| Formula | Space group | Method | Remark | Magnetic moment [μB per atom] |
|---|---|---|---|---|
| hexagonal Ti<sub>3</sub>InC<sub>2</sub> (titanium indium carbide) | #194 | DFT (r2SCAN) | - | 0.0 |
| tetragonal Er-Mg-Ru compound Er<sub>2</sub>Mg<sub>2</sub>Ru | #139 | DFT (r2SCAN) | 4f moments left out | 0.0 |